Computed values

crystal	space group	system	functional	remark	result
FeCoGa(100) surface	I4mm	film 5.7 angstroms in thickness	r2SCAN	doubtful	spin polarisation near the Fermi level -39.60 %
TbB12	Fm-3m	(001) surface, 7.4 Å film	r2SCAN	doubtful: differences from other cells or methods may come from unequal k-meshes, smearings or other settings	spin polarisation near the Fermi level 8.35 %
Ca2Cr3O8(110) surface	C2/m	film 5.1 angstroms in thickness	HSE06	-	spin polarisation near the Fermi level 100 %
PtMn	P4/mmm	Nb_Mn, 1 of 16 replaced	PBEsol	-	spin polarisation near the Fermi level -3.94 %; net spin moment of the cell 3.594 μB; largest spin moment on one atom 3.574 μB
IrCo2(11-20) surface	P-6m2	film 6.5 angstroms in thickness	HISS	not the ground state; doubtful: the run may have ended in a false, metastable or unconverged electronic or spin state	spin polarisation near the Fermi level 57.76 %; largest spin moment on one atom 2.395 μB
EuPO4	P21/c	Eu_i^{0}, simulation box of 24 atoms	HSE06	-	spin polarisation near the Fermi level 100 %; net spin moment of the cell 33 μB
FeRh2Al8(001) surface	Immm	film 10.7 angstroms in thickness	PBEsol	not the ground state	spin polarisation near the Fermi level 7.80 %; largest spin moment on one atom 0.781 μB
Cs2KVCl6	Fm-3m	-	vdW-DF-C09	-	spin polarisation near the Fermi level 100 %; largest spin moment on one atom 1.937 μB
6R-TaS2	R3m	Mn_Ta (site 1 of 2), 1 of 8 replaced	r2SCAN	doubtful	spin polarisation near the Fermi level 0.86 %; net spin moment of the cell 5.852 μB
Cu2Ti3CrS8	R-3m	N_S (next to 1 Cu and 3 Ti), 1 of 16 replaced	r2SCAN	not the ground state; doubtful	spin polarisation near the Fermi level -23.76 %; net spin moment of the cell 5.09 μB
Cu2Bi5O12	C2/m	Vac_Bi^{0} (site 2 of 3), simulation box of 38 atoms	r2SCAN	-	spin polarisation near the Fermi level -7.20 %
La5CuBi3	P63/mcm	Co_Cu, 1 of 4 replaced	PBEsol	-	spin polarisation near the Fermi level 0.13 %; largest spin moment on one atom 0.042 μB